Calculated properties

## (OH + H)/Si(100)-(2×1) at one pair per dimer with all OH along the same edge of the row, reaction O-H* + MgCp2 → O-Mg(C5H5)* + CpH (first ligand exchange), 1.18 nm² cell
transition-state theory on HSE06-D3(BJ)//r2SCAN+rVV10 with a ωB97M-V cluster correction results
remark: r2SCAN+rVV10 missed its lab check on barriers; a higher saddle may lie on the way
log10 of the rate constant of crossing the barrier in s⁻¹ (from the adsorbed state, 100 °C): 9.0
log10 of the rate constant of crossing the barrier in s⁻¹ (from the adsorbed state, 200 °C): 9.8
log10 of the rate constant of crossing the barrier in s⁻¹ (from the adsorbed state, 300 °C): 10.4
log10 of the rate constant of crossing the barrier in s⁻¹ (from the adsorbed state, 400 °C): 10.8

## α-cristobalite SiO2(101) terminated by 4.9 non-geminal single silanol groups per nm², reaction Mg-O-H* + Hf(NMe2)4 → Mg-O-Hf(NMe2)3* + HNMe2 (next cycle's ligand exchange; following O-H* + MgCp2 → O-Mg(C5H5)* + CpH and then O-Mg(C5H5)* + H2O → O-Mg(OH)* + CpH; the grafted Mg is bonded to two O and one OH of the surface), 1.63 nm² cell
transition-state theory on HSE06-D3(BJ)//r2SCAN+rVV10 results
remark: r2SCAN+rVV10 missed its lab check on barriers; a barrierless path may exist; a lower path may exist; other bonds change too; the products lie above the transition state; the reference surface relaxed to a lower form
log10 of the rate constant of crossing the barrier in s⁻¹ (from the adsorbed state, 100 °C): 5.1
log10 of the rate constant of crossing the barrier in s⁻¹ (from the adsorbed state, 200 °C): 6.7
log10 of the rate constant of crossing the barrier in s⁻¹ (from the adsorbed state, 300 °C): 7.7
log10 of the rate constant of crossing the barrier in s⁻¹ (from the adsorbed state, 400 °C): 8.4